G₀W₀@HSE06, with spin-orbit coupling where it matters, averaged at 300 K, over all directions predicts that PaCoGe (F-43m) (start: HSE06, carriers: holes) has an average hole effective mass (G0W0) of 0.59 m_e.

G₀W₀@r2SCAN, with spin-orbit coupling where it matters, averaged at 300 K, over all directions gives ZnSnP2 (Pmc21) (start: r²SCAN, carriers: holes) an average hole effective mass (G0W0) of 0.67 m_e.

G₀W₀@r2SCAN, with spin-orbit coupling where it matters, averaged at 300 K, over all directions predicts that WSBr (F-43m) has an average hole effective mass (G0W0) of 14.73 m_e.

G₀W₀@r2SCAN, with spin-orbit coupling where it matters, averaged at 300 K, over all directions gives rutile GeO2 an average hole effective mass (G0W0) of 1.43 m_e.

G₀W₀@r2SCAN, with spin-orbit coupling where it matters, averaged at 300 K, over all directions gives Zn2SiO4 (I-42d) an average hole effective mass (G0W0) of 4.52 m_e.

G₀W₀@r2SCAN, with spin-orbit coupling where it matters, averaged at 300 K, over all directions gives Cd2Ge2AsP3 (Pc) an average hole effective mass (G0W0) of 0.43 m_e.

G₀W₀@r2SCAN, with spin-orbit coupling where it matters, averaged at 300 K, over all directions predicts that PbNb2O6 (P-31c) (start: r²SCAN, carriers: holes) has an average hole effective mass (G0W0) of 0.86 m_e.

G₀W₀@r2SCAN, with spin-orbit coupling where it matters, averaged at 300 K, over all directions gives SrIn2AsP (P63mc) (start: r²SCAN, carriers: holes) an average hole effective mass (G0W0) of 0.17 m_e.